Q: What does r2SCAN give for Hf3Cu2P4 (space group P-3m1)?
A: The bulk modulus is 143 GPa.

Q: What does r2SCAN give for Pd6AuCd (space group P-6m2)?
A: The bulk modulus is 164 GPa.

Q: What does r2SCAN+rVV10 give for chalcopyrite TlAgTe2?
A: The bulk modulus is 41 GPa.

Task: estimate the r2SCAN result for Yb2Al4O (space group P-6m2).
Answer: bulk modulus 67 GPa

Q: What does r2SCAN+rVV10 give for CsAgTe (space group P63/mmc)?
A: The bulk modulus is 28 GPa.

Q: What does r2SCAN+rVV10 give for Tl5YS4 (space group P2/m)?
A: The bulk modulus is 32 GPa.

Task: estimate the r2SCAN result for WMoC (space group Pna21).
Answer: bulk modulus 331 GPa

Task: estimate the PBE result for HfZn2Ga2 (space group Cmmm).
Answer: bulk modulus 96 GPa

Task: estimate the r2SCAN result for LiTiCu4 (space group F-43m).
Answer: bulk modulus 121 GPa

Task: estimate the r2SCAN+rVV10 result for Tl2SrO4 (space group Fd-3m).
Answer: bulk modulus 112 GPa

Task: estimate the r2SCAN result for Li4BeZnGe2 (space group R3m).
Answer: bulk modulus 59 GPa

Q: What does r2SCAN give for Ru2ReGa (space group Fm-3m)?
A: The bulk modulus is 272 GPa.

Task: estimate the r2SCAN result for ScCoC2 (space group P4/nmm).
Answer: bulk modulus 216 GPa

Q: What does r2SCAN give for PrAlSi (space group I41md)?
A: The bulk modulus is 87 GPa.

Task: estimate the r2SCAN result for ScCd3 (space group P63/mmc).
Answer: bulk modulus 70 GPa

Q: What does r2SCAN give for Fe3Al2Cr3O12 (space group R3)?
A: The bulk modulus is 229 GPa.

Q: What does r2SCAN give for Tl2CdI2Cl2 (space group I4/mmm)?
A: The bulk modulus is 23 GPa.

Task: estimate the r2SCAN result for Pt5ZnP (space group P4/mmm).
Answer: bulk modulus 234 GPa

Q: What does PBE give for B33 ZrPt?
A: The bulk modulus is 166 GPa.

Task: estimate the r2SCAN result for BaIr2SnGe (space group P4/nmm).
Answer: bulk modulus 68 GPa

Q: What does r2SCAN give for LuNi5 (space group P6/mmm)?
A: The bulk modulus is 172 GPa.

Task: estimate the PBE result for ErOs3Si2 (space group Imma).
Answer: bulk modulus 205 GPa

Task: estimate the r2SCAN+rVV10 result for CsGdGeS4 (space group P21).
Answer: bulk modulus 27 GPa

Q: What does PBE give for LiNbO3-type LiTaO3?
A: The bulk modulus is 120 GPa.
As measured, it has a bulk modulus of 126.36 GPa (trigonal, 298 K, Hill average of measured adiabatic single-crystal elastic constants).